{"compound": "ruthenium germanide Ru₂Ge", "space_group": "P6₃/mmc", "system": "in the unit cell of Co₂Ge", "method": "r²SCAN", "density of states within about 0.2 eV of the Fermi level [states/eV per atom]": 1.002}
{"compound": "Y-Mn-Co compound YMn₂Co₂", "space_group": "I4/mmm", "system": "biaxial ε∥ = -0.5%, (110) plane", "method": "MACE-MPA-0 (machine-learned potential)", "volume [Å³/atom]": 15.4}
{"compound": "magnesium gallium selenide", "space_group": "R3m", "method": "PBEsol", "energy of formation [eV/atom]": -0.65}
{"compound": "hafnium indium oxide Hf₃InO", "space_group": "Cmcm", "system": "biaxial ε∥ = +3%, (001) plane", "method": "r²SCAN", "lattice constant a [Å]": 3.361, "lattice constant b [Å]": 11.84, "lattice constant c [Å]": 9.084, "density [g/cm³]": 12.24, "mean distance to the nearest neighbour [Å]": 2.402, "shortest distance from In to its first shell of neighbours [Å]": 2.940}
{"compound": "Mn4HgS4Te", "space_group": "Cm", "method": "PBEsol", "volume [Å³/atom]": 23.2}
{"compound": "Ti-Rh-Al compound TiRh₂Al₅", "space_group": "Cm", "system": "-0.8% strain applied along the [001] axis", "method": "r²SCAN", "volume [Å³/atom]": 14.8}
{"compound": "Fe-Ni compound Fe₅Ni₇", "space_group": "Cmmm", "method": "MACE-MPA-0 (machine-learned potential)", "bulk modulus [GPa]": 176}
{"compound": "TlLi₂AsS₄", "space_group": "I4̄2m", "system": "biaxial ε∥ = +1.5%, (100) plane", "method": "HSE06", "calculated band gap [eV]": 2.39}
{"compound": "nickel indium tin antimonide Ni₄InSn₂Sb", "space_group": "I4/mmm", "method": "HISS", "remark": "doubtful: the k-mesh, or the interpolation on it, may be too coarse", "density of states within about 0.2 eV of the Fermi level [states/eV per atom]": 0.446}
{"compound": "scandium indium aluminum oxide ScInAl₂O₆", "space_group": "P3̄m1", "method": "r²SCAN", "hole mass (harmonic mean over directions) [m_e]": 1.589}
{"compound": "zirconium disilicide", "space_group": "Cmcm", "method": "r²SCAN", "longest distance from Si to its first shell of neighbours [Å]": 2.981}
{"compound": "Te₄As₃PSe₂", "space_group": "Cm", "method": "MACE-MPA-0+D3(BJ) (machine-learned potential)", "energy of formation [eV/atom]": -0.01}